Simulation summary

Compound  Case  Method  Remark  Result
Al(C2H5)Cl(ads) → AlCl(ads) + C2H5(ads) on mixed-terminated (Al/Co) CoAl(110)  -  rev-vdW-DF2  this method puts whole depositions too far uphill  reaction energy (each species adsorbed separately) -0.18 eV
clean Pt(111)  reaction Mo(cht)(CO)3 → C10H7MoO3* + H* (by C-H scission; Mo(cht)(CO)3 = tricarbonyl(cycloheptatriene)molybdenum), lateral cell area: 1.07 nm²  optB88-vdW//r²SCAN+rVV10  not checked against measurements; its electronic state is in doubt  reaction energy (from the separated reactants to the adsorbed products) -2.81 eV
amorphous Si3N4, surface groups: 4.3 NH2/nm² + 4.3 NH/nm²  reaction Mo(PhEt)2 → Mo(PhEt)* + PhEt (Mo(PhEt)2 = bis(ethylbenzene)molybdenum), lateral cell area: 1.16 nm²  HSE06-D3(BJ)//r²SCAN+rVV10  not checked against measurements; a structure isn't fully relaxed; its edge-sharing tetrahedra may be unusually reactive; one patch of a glass that a learned potential made; the slab has a lower form  reaction energy (from the separated reactants to the separated products) 0.86 eV
loss of one H atom from adsorbed SiH2F to the Ru(0001) surface, leaving SiHF* and H*  -  rev-vdW-DF2  not checked against measurements; a bond is so stretched that an adsorbate may be little more than its pieces  reaction energy (each species adsorbed separately) -0.19 eV
loss of one H atom from adsorbed AlHF2 to the Mo(110) surface, leaving AlF2* and H*  -  optB88-vdW//rev-vdW-DF2  this method puts whole depositions too far uphill; a bond is so stretched that an adsorbate may be little more than its pieces  reaction energy (each species adsorbed separately) 0.00 eV
reaction Ru(tmm)(CO)3* → Ru(tmm)(CO)2* + CO* on Al-terminated RuAl(100)  tmm: trimethylenemethane  rev-vdW-DF2  this method puts whole depositions too far uphill; a bond is so stretched that an adsorbate may be little more than its pieces  reaction energy (each species adsorbed separately) -1.54 eV
surface reaction CH3CNCH3* + O* ⟶ CH3NCCH2* + OH* on the Cu(111) slab  -  r²SCAN+rVV10//rev-vdW-DF2  not checked against measurements  reaction energy (each species adsorbed separately) 0.13 eV
organosilicate glass (SiCOH) with CH3/Si = 1 (Si22C22O33H66 model)  reaction Si-CH3 + NH3 → Si-NH2 + CH4 of one molecule with one Si-CH3 bond, site selected as typical, Si–C distance 1.85 Å, first shell of 3 O and 1 C for the attacked Si, 3 H and 1 Si for the leaving C, Si–C–neighbor angles 110°, 111°, 112°  r²SCAN on r²SCAN+rVV10 geometries  the same calculation in r2SCAN+rVV10 missed its lab check on reaction energies; the glass is a bond-switching model  reaction energy (from the free gas and the empty glass, with the by-product removed to the gas, negative if favourable) -0.74 eV
the reaction Mo(NH)I2* → MoI2* + NH* on Mo/N-terminated β-Mo2N(001)  -  rev-vdW-DF2  this method puts whole depositions too far uphill; the program warned about an electronic state  reaction energy (each species adsorbed separately) 0.04 eV
amorphous SiO2 with 4.1 OH per nm²  reaction O-H* + Ru(dmbd)(CO)3 → O-Ru(CO)3(dmbd·H)* (Ru(dmbd)(CO)3 = tricarbonyl(2,3-dimethylbutadiene)ruthenium) at a full inhibitor layer of (dimethylamino)trimethylsilane (bound by SiMe3(NMe2) + H* → SiC3H9* + C2H7N; 2.8 per nm²), 1.45 nm² cell  ωB97M-V//r²SCAN+rVV10  not checked against measurements; one patch of a glass that a learned potential made; the slab has a lower form  reaction energy (from the separated reactants to the adsorbed products) 1.31 eV
otherwise H-covered 4H-SiC(0001)  reaction SiH3* + H* → SiH2* + H2(g) (elimination from an adsorbed fragment; the group's H leaves with the other site's H, and its Si atom bonds to that site) at two neighbouring top atoms (Si-SiH3 and Si-H), 0.98 nm² cell  r²SCAN+rVV10  not checked against measurements  reaction energy (to the separated products) 1.53 eV; reaction energy (to the adsorbed products, before desorption) 1.50 eV; desorption energy of the gaseous product 0.03 eV
Ti(NH3)Br3* dissociation to Ti(NH3)Br2* + Br* on the TiN(100) surface exposing both N and Ti  -  RPBE//rev-vdW-DF2  this method puts whole depositions too far uphill  reaction energy (each species adsorbed separately) 0.34 eV
reaction Ta((CH3)3CN)(N(CH3)2)3* → Ta(CH3C(CH2)(CH3)N)(N(CH3)2)3* + H* on Al-terminated Al3Ta(110)  -  r²SCAN+rVV10//rev-vdW-DF2  this method puts whole depositions too far uphill  reaction energy (each species adsorbed separately) 0.21 eV
hydrogen-covered silicon (111) surface  reaction SiH2(g) + H* → SiH3* (insertion in a surface bond) at a surface Si atom, 1.15 nm² slab cell  r²SCAN+rVV10  not checked against measurements; a structure isn't fully relaxed  reaction energy (from the separated reactants to the product) -2.99 eV
reaction cyclo[CH2CH2CH2CH2CH2]* → cyclo[CH2CH2CH2CH2CH]* + H* on N-terminated ε-TaN(10-11)  -  optB88-vdW//rev-vdW-DF2  not checked against measurements  reaction energy (each species adsorbed separately) -1.00 eV
dissociation of adsorbed H2O into adsorbed OH and H on Si/Ti-terminated C54 TiSi2(131) (a < b < c setting)  -  rev-vdW-DF2  not checked against measurements  reaction energy (each species adsorbed separately) -0.64 eV
hydroxylated monoclinic ZrO2 (-111) surface with a bridging OH density of 4.5 nm⁻²  reaction O-H* + MoO2Cl2 → O-MoO2Cl* + HCl at a full inhibitor layer of ethanol (bound by EtOH + OH* → C2H5O* + H2O; 4.5 per nm²), less one molecule per cell,, lateral cell area: 1.33 nm²  ωB97M-V//r²SCAN+rVV10  not checked against measurements; the separated products may be too high  reaction energy (from the separated reactants to the separated products) -1.29 eV
reaction CCHCHCHC* → CHCHCHC* + C* on Si-terminated hexagonal MoSi2(10-11)  -  RPBE//rev-vdW-DF2  not checked against measurements  reaction energy (each species adsorbed separately) 0.46 eV
the reaction Rh(C2H4)(acac)* → Rh(C2H4)* + acac* on Rh(211)  acac: acetylacetonate  rev-vdW-DF2  this method puts whole depositions too far uphill  reaction energy (each species adsorbed separately) -0.33 eV
bare W(110)  reaction Ru(chd)(CO)3 → Ru(chd)(CO)2* + CO* (Ru(chd)(CO)3 = tricarbonyl(1,3-cyclohexadiene)ruthenium), 1.13 nm² cell  rev-vdW-DF2//r²SCAN+rVV10  not checked against measurements  reaction energy (from the separated reactants to the adsorbed products) -5.21 eV
Rh(CH2CHCH2)* → Rh(CH2CCH2)* + H* step on the Si-terminated RhSi(011) slab (MnP prototype, axes b < a < c)  -  optB88-vdW//rev-vdW-DF2  this method puts whole depositions too far uphill  reaction energy (each species adsorbed separately) 0.66 eV
amorphous InGaZnO4 surface with an OH density of 6.9 nm⁻²  reaction O-H* + Hf(NMe2)4 → O-Hf(NMe2)3* + HNMe2 (Hf(NMe2)4 = tetrakis(dimethylamido)hafnium), lateral cell area: 1.16 nm²  rev-vdW-DF2//r²SCAN+rVV10  not checked against measurements; one patch of a glass that a learned potential made; the slab has a lower form  reaction energy (from the separated reactants to the adsorbed products) -2.54 eV; reaction energy (from the separated reactants to the separated products) -1.74 eV; reaction energy (from the separated reactants to the separated products, with the surface annealed) -1.82 eV; desorption energy of the gaseous product 0.81 eV
the reaction cyclo[CH(SiH3)CHCHCHCH]* → (Cp)* + SiH3* on Sc/Si-terminated ScSi(010) (axes c < a < b)  -  RPBE//rev-vdW-DF2  not checked against measurements; the program warned about an electronic state  reaction energy (each species adsorbed separately) -1.10 eV
hydroxylated (0001) surface of wurtzite ZnO with 5.6 bridging OH groups per nm²  reaction O-H* + SiMe3(NMe2) → O-SiMe3* + HNMe2 (SiMe3(NMe2) = (dimethylamino)trimethylsilane), lateral cell area: 1.08 nm²  r²SCAN+rVV10  not checked against measurements; the polar slab has an unscreened field  reaction energy (from the separated reactants to the adsorbed products) -1.50 eV; reaction energy (from the separated reactants to the separated products) -0.90 eV; reaction energy (from the separated reactants to the separated products, with the surface annealed) -1.03 eV; desorption energy of the gaseous product 0.60 eV
decomposition of surface-bound cyclo[CH(SiI)CHCHCHCH] to surface cyclopentadienyl and surface SiI on NiSi(111) terminated by both Ni and Si  -  optB88-vdW//rev-vdW-DF2  not checked against measurements  reaction energy (each species adsorbed separately) -0.82 eV
reaction SiI3* → SiI2* + I* on Si-terminated ZrSi2(021) (axes c < a < b)  -  r²SCAN+rVV10//rev-vdW-DF2  not checked against measurements  reaction energy (each species adsorbed separately) -1.00 eV
Cu2O(100) with bridging OH at an areal density of 5.6/nm², standing in for copper's native oxide  reaction WF6 → WF5* + F* (with one of the surface's OH pulled off it and onto the W in the product's settled form, so that the unit has no bond to the surface), lateral cell area: 1.43 nm²  optB88-vdW//r²SCAN+rVV10  not checked against measurements; a product has no bond to the surface, and might desorb  reaction energy (from the separated reactants to the adsorbed products, with the surface annealed) -0.68 eV
decomposition of surface-bound CH3I to CH3* and I* on Ru/Si-terminated CsCl-type RuSi (110)  -  optB88-vdW//rev-vdW-DF2  not checked against measurements  reaction energy (each species adsorbed separately) -0.77 eV
elementary step PtF* + H* → HF* + Pt* on PtSi(011) with Si termination (axis order b < a < c)  -  rev-vdW-DF2  this method puts whole depositions too far uphill  reaction energy (each species adsorbed separately) 0.61 eV
surface reaction CCH2CH2C* + O* ⟶ CCH2CHC* + OH* on the Ir(111) slab  -  optB88-vdW//rev-vdW-DF2  not checked against measurements  reaction energy (each species adsorbed separately) 0.60 eV
loss of one H atom from adsorbed CH3CHCO to the Co(0001) surface, leaving CH2CHCO* and H*  -  RPBE//rev-vdW-DF2  not checked against measurements  reaction energy (each species adsorbed separately) 0.00 eV
surface reaction SiHI2* → SiI2* + H* on the Ni-terminated δ-Ni2Si(100) surface (axes b < a < c)  -  r²SCAN+rVV10//rev-vdW-DF2  not checked against measurements; a bond is so stretched that an adsorbate may be little more than its pieces  reaction energy (each species adsorbed separately) 0.22 eV